Calculated properties

* Si dangling bond (backed by three Si) with added H near the interface of HfO2/SiO2 on Si(001) (model 2), 0.8 Å below the upper SiO₂/Si(001) interface (interface 1), in the Si: HSE06 (remark: one site in one model; a lower structure may be missing; this method missed its lab check) binding energy ΔEb at EF − EV(Si) = 0 (reference: H interstitial 6.5 Å into the Si, positive for a bound state) 2.00 eV, binding energy with respect to the hydrogen interstitial 6.5 Å deep in the silicon (positive when bound) for a Fermi level in the middle of the silicon band gap 2.62 eV, H binding energy referenced to an interstitial site 6.5 Å inside the Si (Fermi energy at the CBM of Si, positive if favorable) 2.10 eV